Computed values

an O vacancy in amorphous In-Ga oxide (In:Ga = 2:1), 180-atom sample no. 1 / HISS + transition-state theory with r2SCAN prefactors (remark: a learned potential made the glass; not checked against measurements) / activation energy of the defect's diffusivity (charge +2, 100 to 400 °C): 1.39 eV / log10 of the diffusivity's Arrhenius prefactor in cm²/s (charge +2, 100 to 400 °C): -0.8
a-InGaZnO4, O atom (neighbours Ga at 1.91 Å (which has 5 O), In at 2.16 Å (4 O), In at 2.20 Å (5 O); 4.4 Å from the defect) at an O vacancy holding one H (charge 0; as H on metal; the missing O was bonded to 1 In, 1 Ga and 1 Zn; nearest metals Ga at 1.8 Å, Zn at 2.1 Å, In at 2.5 Å, Zn at 2.7 Å and Zn at 3.2 Å) / LAK on r2SCAN geometries (remark: not checked against measurements; a learned potential made the glass; it may ionize in a larger cell; this form is never the stable one in HSE06) / isotropic ¹⁷O hyperfine coupling: -55.7 MHz / principal ¹⁷O hyperfine value (smallest in size): -43.2 MHz / principal ¹⁷O hyperfine value (middle in size): -43.8 MHz / principal ¹⁷O hyperfine value (largest in size): -79.9 MHz